Calculated properties

When antifluorite Mg2Ge is calculated with the relaxation of a second structure type (r2SCAN), the DFT energy gap shift ΔEg on conversion to the rutile-type polymorph is -0.44 eV and the volume difference of the rutile phase relative to the original structure is 15.4 %.
When Br2 Sr1 (space group Pbca) is calculated with the relaxation of a second structure type (r2SCAN), the DFT energy gap shift ΔEg on conversion to the rutile-type polymorph is -0.14 eV and the volume difference of the rutile phase relative to the original structure is 15.7 %.